germanium (Ge), substitutional tungsten (W_Ge), at the measured lattice, charge -1, spin 1/2, about D2d symmetry, nucleus: Ge with 4 Ge at 2.45 Å, 4.01 Å from the atom with the most spin, mean of 4 alike
functional: PBEsol on HSE06 geometries
remark: the isotropic part lacks core polarization
isotropic component of the germanium-73 hyperfine tensor: -20.9 MHz
⁷³Ge anisotropic hf coupling A_aniso (A∥ = A_iso + 2A_aniso): -0.99 MHz

bare (111)-oriented bixbyite Y2O3 surface, etch step CH3F(g) → CH3 (on 1 O) + F (on 3 Y) (CH3F breaking its C-F bond), 1.94 nm² surface cell
functional: rev-vdW-DF2//r²SCAN+rVV10
remark: not checked against measurements
reaction barrier measured from the adsorbed initial state: 1.37 eV
relative TS energy (separated reactants = 0): 0.67 eV
energy barrier for the reverse reaction: 3.49 eV

planar-constrained hexagonal h-GaN with 25% of the cations replaced by Be and 25% by Zr, zero external stress, random alloy modelled by one Ga24Be12Zr12N48 SQS
functional: HSE06 on r²SCAN+rVV10 geometries
remark: not checked against measurements
total energy difference with respect to the wurtzite phase: 217.9 meV per formula unit

divanadium nitride (V2N) [P-31m, no. 162], dissolved Ga, chemical potentials bounded by the elemental phases or spontaneous vacancy formation, competing compounds not considered
functional: optB86b-vdW on r²SCAN geometries
remark: the same calculation in r2SCAN missed its lab check
equilibrium activation energy for diffusion by the V vacancy mechanism, relative to its most stable site (V-rich limit): 5.24 eV
activation energy for V-vacancy-mediated diffusion at equilibrium under N-rich conditions, referenced to the most stable site: 3.59 eV

bare anatase TiO2(101), intact adsorbed AlCl3, coverage 0.86 per nm²
functional: r²SCAN on r²SCAN+rVV10 geometries
adsorbate-induced vacuum level shift relative to the adsorbate-free surface: 0.73 eV

a shorted capacitor of tetragonal (P4mm) PbZr0.5Ti0.5O3 (001) between TiC(001) electrodes, 16 cation planes thick, ending in (Zr,Ti)O2 below and PbO above, ordered alloy, rock-salt TiC strained to fit the film, abrupt single-domain model, polarized toward the top interface
functional: r²SCAN+rVV10
remark: not checked against measurements
mean cation–anion relative polar displacement along the plane normal in the bulk: 0.42 Å

Ca-doped wurtzite ZnO with Ca on 25% of cation sites, (0001) growth plane, +3% biaxial strain, disorder represented by a single quasi-random Zn36Ca12O48 supercell
functional: r2SCAN
remark: the same calculation in r2SCAN+rVV10 missed its lab check
high-frequency dielectric constant perpendicular to the c axis: 3.96
ε∞,∥: 3.93

AlAs (F-43m) with C on 3.12% of the Al sites (6.8×10²⁰ cm⁻³), periodic array of neutral dopants, at the undoped r2SCAN lattice, no spin-orbit coupling
functional: r2SCAN
remark: not checked against measurements; one dopant per cell can't show mixed charge states
host-band free-carrier density normalised to the dopant density: 0.00